Simulation summary

Compound & Space group & Case & Functional & Result \\
\hline
In$_2$Au$_4$Sb & R-3m & - & DFT (PBEsol) & density of states within about 0.2 eV of the Fermi level 0.402 states/eV per atom \\
In4NP3 & P3m1 & (11-20) surface, 8.0 Å film & BEEF-vdW & ionization potential 5.5 eV \\
B1 PbS & - & substitutional Se impurity at the Pb site, substituted fraction x = 1/16 & r2SCAN0 & net spin moment of the cell 2 μB; largest spin moment on one atom 0.722 μB \\
Ni3PtPd8Tl4 & I4/mmm & - & SOGGA & net moment 0.1 μB per atom \\